| Compound | Symmetry | System | Method | Remark | Result |
|---|---|---|---|---|---|
| Fr-Bi compound Fr3Bi | - | thin film exposing the (110) face, about 10 Å thick, with Li for the outermost Fr | DFT-r2SCAN | - | work function 2.92 eV |
| orthorhombic Hf-Sc-Pt-Ag compound HfSc2Pt2Ag3 | Amm2 | - | r2SCAN-L | - | theoretical band gap 0.00 eV |
| InGa7P8 | Amm2 | - | DFT-HSE06 | - | theoretical widest gap near the Fermi level 2.233 eV; theoretical gap between filled and empty levels 2.233 eV |
| HfIr6Ga5 | Immm | neutral Ir-on-Ga antisite (next to 6 Ga and 8 Ir), 24-atom cell | HISS | - | density of states within about 0.4 eV of the Fermi level 0.221 states/eV per atom |
| tetragonal titanium nickel phosphide (TiNi4P2) | P4_2/mnm | (001) facet, 8.8 Å film | SOGGA | - | work function 4.70 eV |
| La2CrGa6 | Fm-3m | - | DFT-HSE06 | not the ground state; doubtful: it includes the strain energy of another functional's geometry | formation energy -0.60 eV per atom |
| tetragonal Zr-W-Mo compound ZrW4Mo5 | P4/mmm | (101) facet, 12.4 Å film | EAM (force field) | - | surface energy 2.68 J/m² |
| tetragonal Sc-Hf-Ir compound Sc2HfIr3 | P4/mmm | (110) facet, 6.6 Å film | DFT-PBEsol | doubtful | density of states within about 0.2 eV of the Fermi level 0.668 states/eV per atom |
| cubic nickel tin sulfide (Ni2SnS4) | Fd-3m | - | DFT (LDA) | - | bulk modulus 104 GPa |
| tetragonal cadmium iron sulfide (Cd25Fe2S27) | I4mm | middle pair | PET-OMat-S (machine-learned potential) | - | interaction energy of the pair (negative for attraction) -0.130 eV |
| In2Al5P2As5 | Cm | neutral P-on-In antisite (next to 4 As), 42-atom cell, from the pure elements | DFT (LDA) | doubtful: it includes the strain energy of another functional's geometry | formation energy 2.00 eV |
| Mo2Se3Te | - | neutral Se-on-Te antisite in a sheet, 36-atom cell | DFT-PBEsol | - | theoretical widest gap near the Fermi level 1.421 eV; theoretical gap between filled and empty levels 1.421 eV |
| tetragonal Hf-Cu-Zn compound HfCu4Zn4 | I4/mmm | In incorporated on the Zn sublattice, 1 in 12 | DFT-HSE06 | - | substitution energy 0.20 eV |
| monoclinic Cd3ZnS3Te | Cm | - | DFT-PBEsol | - | volume 25.4 Å³ per atom |
| tetragonal palladium indium oxide (Pd2InO4) | I4_1/a | neutral vacant In site, 28-atom cell | DFT-PBEsol | - | density of states within about 0.4 eV of the Fermi level 0.614 states/eV per atom |
| monoclinic K2PbSeTe | P2_1/m | - | DFT-r2SCAN | - | mean electron effective mass 0.40 electron masses |
| monoclinic SnPt3S2Se6 | Pm | - | HSE06+D3 | - | theoretical band gap 1.10 eV |
| tetragonal Ru-Pt-Ga compound RuPtGa2 | P4/mmm | neutral Ga-on-Ru antisite, 32-atom cell, from the pure elements | PET-OMAD-S (machine-learned potential) | - | formation energy 1.91 eV |
| Ba2TiSe4 | I4/mmm | (100) surface, 9.8 Å film | DFT-r2SCAN | - | mean distance to the nearest neighbour 2.716 Å; distance between the film's outermost nuclei 8.229 Å; shortest distance between two atoms 2.354 Å |
| monoclinic Mg8Pt4Pd2ZnIn | P2/m | - | r2SCAN-L | doubtful: it includes the strain energy of another functional's geometry | energy of mixing from Mg4Pt2PdIn and Mg4Pt2PdZn in the R-3m structure 1.879 meV/atom |
| W2SSe2Te | P3m1 | neutral W vacancy (next to 3 Se and 3 Te), 24-atom cell | DD-r2SCANH | - | largest spin moment on one atom 0.000 μB |
| tetragonal magnesium iridium germanide (MgIrGe) | P4/nmm | Mn incorporated on the Ir sublattice, 1 in 8 | DFT-HSE06 | - | substitution energy 1.22 eV |
| orthorhombic Cs-Rb-Mg-Sn compound CsRbMgSn | Amm2 | neutral vacant Mg site, 32-atom cell, from the pure elements | SevenNet-0 (machine-learned potential) | - | formation energy 0.77 eV |
| monoclinic Ge2N2O | Cm | Cd incorporated on the Ge sublattice, 1 in 12 | HISS | - | theoretical gap between filled and empty levels 2.428 eV; net spin moment of the cell 2 μB; largest spin moment on one atom 0.721 μB |